Formula	Space group	Case	Method	Result
orthorhombic TaRu$_3$RhAl$_3$	Amm2	-	MACE-MPA-0 (machine-learned potential)	frequency of the lowest Γ-point optical mode (negative values denote imaginary frequencies) 117.0 cm-1
Mn6InGaC2	Fm-3m	+2% uniaxial strain along [001]	PET-OMat-S (machine-learned potential)	frequency of the lowest Γ-point optical mode (negative values denote imaginary frequencies) 113.6 cm-1
tetragonal LiPbAs	P4/nmm	-	PET-OMAD-S+D3(BJ) (machine-learned potential)	frequency of the lowest Γ-point optical mode (negative values denote imaginary frequencies) 53.24 cm-1
cubic VPt$_3$	Pm$\bar{3}$m	under uniaxial strain of +2% in the [111] direction, other dimensions fixed	hybrid DFT (HSE06)	frequency of the lowest Γ-point optical mode (negative values denote imaginary frequencies) 111.0 cm-1
orthorhombic Hg$_3$ZnS$_2$Te$_2$	Pmm2	(001) biaxial strain, ε = -1.2%	Stillinger-Weber (force field)	frequency of the lowest Γ-point optical mode (negative values denote imaginary frequencies) 39.85 cm-1
tetragonal magnesium sulfate	I$\bar{4}$	-1% [001] uniaxial strain	DFT (PBEsol)	frequency of the lowest Γ-point optical mode (negative values denote imaginary frequencies) 81.70 cm-1
tetragonal Cd$_2$SeTe	I$\bar{4}$2d	at a pressure of 0.5 GPa	SevenNet-0+D3(BJ) (machine-learned potential)	frequency of the lowest Γ-point optical mode (negative values denote imaginary frequencies) 28.23 cm-1
Sn3NO4F3	R3	at 10 GPa	HISS	frequency of the lowest Γ-point optical mode (negative values denote imaginary frequencies) 64.15 cm-1
A15 V$_3$Pt	-	-0.75% [110] uniaxial strain	MEAM (force field)	frequency of the lowest Γ-point optical mode (negative values denote imaginary frequencies) 102.2 cm-1
rhombohedral GaAl$_3$P$_2$Sb$_2$	R3m	-	SevenNet-0 (machine-learned potential)	frequency of the lowest Γ-point optical mode (negative values denote imaginary frequencies) 29.05 cm-1
tetragonal Na$_2$BaS$_2$	I4/mmm	-	BEEF-vdW	frequency of the lowest Γ-point optical mode (negative values denote imaginary frequencies) 24.46 cm-1
tetragonal YNi$_2$Cu$_4$	I4/mmm	-	DFT (PBEsol)	frequency of the lowest Γ-point optical mode (negative values denote imaginary frequencies) 107.5 cm-1; 300 K lattice-scattering resistivity along c 22.12 micro-ohm cm; electron-phonon coupling parameter 0.191; electron mean free path (EMFP) at 300 K 11.50 nm